methylated amorphous SiO2 with 2.8 × 10¹⁴ Si-CH3/cm² and 1.4 × 10¹⁴ OH/cm² (SiOCH model), reaction O-H* + Ru(EtCp)2 → O-Ru(EtCp)* + EtCpH (Ru(EtCp)2 = bis(ethylcyclopentadienyl)ruthenium) at a full inhibitor layer of butyltrihydroxysilane (bound by Si(nBu)(OH)3 → SiC4H11O3* + H*; 2.8 per nm²), less one molecule per cell,, 1.45 nm² of surface per supercell | ωB97M-V//r2SCAN+rVV10 (remark: not checked against measurements; one patch of a glass that a learned potential made; the slab may have a lower form) | apparent activation energy relative to the separated reactants: 1.97 eV | activation barrier from the adsorbed state: 3.00 eV | ΔETS = ETS(with inhibitor) − ETS(without inhibitor), best site on each surface: 0.53 eV | adsorbed-product state energy with respect to the isolated reactants: 1.01 eV | reaction energy between isolated reactants and isolated products: 1.99 eV
NH2/NH-terminated amorphous Si3N4 (4.3 NH2/nm², 4.3 NH/nm²), reaction [C11H19O2]* + HfCl4 → Cl* + [C11H19O2]HfCl3 at a full inhibitor layer of 2,2,6,6-tetramethyl-3,5-heptanedione (enol) (bound by Hthd + NH2* → C11H19O2* + NH3; 1.7 per nm²), 1.16 nm² of surface per supercell | HSE06-D3(BJ)//r2SCAN+rVV10 (remark: not checked against measurements; from a constrained structure, not a true saddle; its edge-sharing tetrahedra may be unusually reactive; one patch of a glass that a learned potential made; the slab has a lower form) | apparent activation energy relative to the separated reactants: 2.75 eV | activation barrier from the adsorbed state: 3.24 eV
OH-terminated amorphous Al2O3 (7.2 OH nm⁻²), reaction O-H* + Mo(NtBu)2(NMe2)2 → O-Mo(NtBu)(NHtBu)(NMe2)2* (Mo(NtBu)2(NMe2)2 = bis(tert-butylimido)bis(dimethylamido)molybdenum), 2.22 nm² of surface per supercell | HSE06-D3(BJ)//r2SCAN+rVV10 (remark: r2SCAN+rVV10 missed its lab check on barriers; a lower path may exist; a proton moves first, over the path's highest saddle; one patch of a glass that a learned potential made; the slab has a lower form) | transition-state energy (relative to the separated reactants, after a proton's move): -1.70 eV | transition-state energy of a proton's move on adsorption (relative to the separated reactants): -1.50 eV
pristine Ru(0001), reaction Ru(EtCp)(NC4H4) → Ru(EtCp)* + NC4H4* (Ru(EtCp)(NC4H4) = (ethylcyclopentadienyl)(pyrrolyl)ruthenium) at a full inhibitor layer of acetylacetone (enol) (bound by Hacac → C5H7O2* + ½ H2; 2.5 per nm²), less one molecule per cell,, 1.57 nm² of surface per supercell | optB88-vdW//r2SCAN+rVV10 (remark: not checked against measurements; the inhibitors move aside, over an unknown barrier) | apparent activation energy relative to the separated reactants: -1.21 eV | activation barrier from the adsorbed state: 0.15 eV | ΔETS = ETS(with inhibitor) − ETS(without inhibitor), best site on each surface: 1.94 eV | adsorbed-product state energy with respect to the isolated reactants: -1.70 eV
pristine W(110), reaction Mo(NtBu)2(NMe2)2 → Mo(NtBu)2(NMe2)* + NMe2* (Mo(NtBu)2(NMe2)2 = bis(tert-butylimido)bis(dimethylamido)molybdenum) at a full inhibitor layer of butanal (bound by butanal → C4H7O* + ½ H2; 4.0 per nm²), less one molecule per cell,, 1.48 nm² of surface per supercell | r2SCAN+rVV10 (remark: not checked against measurements; the inhibitors move aside, over an unknown barrier) | apparent activation energy relative to the separated reactants: 0.77 eV | activation barrier from the adsorbed state: 1.87 eV | ΔETS = ETS(with inhibitor) − ETS(without inhibitor), best site on each surface: 6.21 eV | adsorbed-product state energy with respect to the isolated reactants: -0.65 eV
Nb2O5 glass, reaction Nb-O + H2O → Nb-OH + H-O of one molecule with one Nb-O bond, breaking one 1.86 Å bond picked so that both TS and product lie low in energy, where the target Nb has 5 bonds to O and the outgoing O has 2 to Nb meeting at 110° | rev-vdW-DF2 on r2SCAN+rVV10 geometries (remark: barely checked against measurements; a learned potential made the glass; other bonds change too; probably about 0.2 eV too low, to judge by coupled cluster on molecules; the search is unsure in glasses with a metal; the attacked bond doesn't fully break; counted from a lower form of the glass) | energy of the transition state with respect to the separated reactants (free molecule and glass): -0.23 eV
OH-terminated amorphous HfO2 (6.7 OH nm⁻²), reaction [C2H5O]* + Hf(NMe2)4 → NMe2* + [C2H5O]Hf(NMe2)3 (Hf(NMe2)4 = tetrakis(dimethylamido)hafnium) at a full inhibitor layer of ethanol (bound by EtOH + OH* → C2H5O* + H2O; 5.9 per nm²), less one molecule per cell,, 1.19 nm² of surface per supercell | r2SCAN+rVV10 (remark: not checked against measurements; a higher saddle may lie on the way; an unconfirmed saddle; one patch of a glass that a learned potential made) | apparent activation energy relative to the separated reactants: 1.11 eV | activation barrier from the adsorbed state: 1.95 eV
hydroxylated m-ZrO2(-111) with 4.5 bridging OH/nm², reaction O-H* + MoO2Cl2 → O-MoO2Cl* + HCl at a full inhibitor layer of butanal (bound by butanal + H* → C4H9O*; 3.0 per nm²), 1.33 nm² of surface per supercell | ωB97M-V//r2SCAN+rVV10 (remark: not checked against measurements; a lower path may exist; from a constrained structure, not a true saddle; the top may be a constrained point on the way into the layer) | apparent activation energy relative to the separated reactants: -0.35 eV | ΔETS = ETS(with inhibitor) − ETS(without inhibitor), best site on each surface: 1.80 eV
pristine Mo(110), reaction [C6H5N]H* + GaCl3 → [C6H5N]GaCl2* + HCl at a full inhibitor layer of aniline (bound by aniline → C6H6N* + ½ H2; 2.6 per nm²), 1.54 nm² of surface per supercell | r2SCAN+rVV10 (remark: not checked against measurements; from a constrained structure, not a true saddle; the true top may be higher) | apparent activation energy relative to the separated reactants: 0.50 eV | activation barrier from the adsorbed state: 2.06 eV
clean C54-TiSi2(001), reaction Ru(tmm)(CO)3 → Ru(tmm)(CO)2* + CO* (Ru(tmm)(CO)3 = tricarbonyl(trimethylenemethane)ruthenium) at a full inhibitor layer of butylphosphonic acid (bound by BuPO3H2 → PC4H10O3* + H*; 3.8 per nm²), less one molecule per cell,, 1.57 nm² of surface per supercell | r2SCAN+rVV10 (remark: not checked against measurements; a surface atom is drawn up, over an unknown barrier; from a constrained structure, not a true saddle; the slab has a lower form) | apparent activation energy relative to the separated reactants: 0.99 eV | activation barrier from the adsorbed state: 1.79 eV | ΔETS = ETS(with inhibitor) − ETS(without inhibitor), best site on each surface: 3.38 eV
pristine TiN(100), reaction MoO2Cl2 → MoO2Cl2* (between the inhibitors) at a full inhibitor layer of butylamine (bound by BuNH2 → C4H10N* + ½ H2; 5.6 per nm²), 1.78 nm² of surface per supercell | r2SCAN+rVV10 (remark: not checked against measurements; the top may be a constrained point on the way into the layer) | apparent activation energy relative to the separated reactants: -0.45 eV | activation barrier from the adsorbed state: 0.21 eV